[r2SCAN and r2SCAN+rVV10] KAl2(PO4)2F·4H2O (Pba2): ω_LO,max = 3444 1/cm